Computed values

trigonal Y2S2Se [P-3m1] by PBE+D3(BJ) -> electron effective mass 0.92 mₑ
SrPbZr2O6 [Pmm2], -0.8% biaxial strain in the (010) plane by PBEsol (remark: doubtful) -> electron effective mass 1.24 mₑ
cubic barium stannate [Pm-3m] by PBEsol -> electron effective mass 0.15 mₑ; vs measured: BaSnO3 (cubic perovskite, Pm-3m): electron mass 0.19 m_e (film, 1.6e+19 carriers per cm³, at or below this carrier density)
trigonal ordered Cd0.25Mg0.75O [P3m1] by PBEsol -> electron effective mass 0.31 mₑ
monoclinic ordered Hf0.5Zr0.5O2 [Pc], +1.5% (100) biaxial strain, out-of-plane dimension fixed by PBE -> electron effective mass 2.30 mₑ
tetragonal MgSnGe2O4 [I4mm] by LDA -> electron effective mass 0.63 mₑ
Cs6ZnSnS6 [Cm], -1.2% biaxial strain in the (100) plane by PBEsol -> electron effective mass 0.42 mₑ
monoclinic HfSnSi2O8 [P2], (010)-plane biaxial strain: +1% by r2SCAN -> electron effective mass 0.48 mₑ
CdMnSe2 [Pm], +1% biaxial strain in the (100) plane by r2SCAN -> electron effective mass 0.17 mₑ
Ba3SnTa2O9 [P-3m1] by PBEsol (remark: doubtful) -> electron effective mass 1.34 mₑ
hexagonal tin dioxide (SnO2) [P6_222] by PBEsol -> electron effective mass 0.36 mₑ; vs measured: SnO2 (P42/mnm): electron mass 0.3 m_e (density-of-states)
hexagonal aluminum nitride (AlN) [P6_3/mmc] by LDA -> electron effective mass 0.29 mₑ